Calculated properties

We ran DFT (r2SCAN) on tetragonal zirconium fluoride [#84] and found that its bulk modulus is 106 GPa. We ran DFT (r2SCAN) on Zr2O(AsO4)2 [C2/m] and found that its bulk modulus is 76 GPa. We ran DFT (r2SCAN) on orthorhombic Ti3NbIr2 [#65] and found that its bulk modulus is 208 GPa. We ran r²SCAN+rVV10 on Ag2HgI4 [P-42m] and found that its bulk modulus is 20 GPa.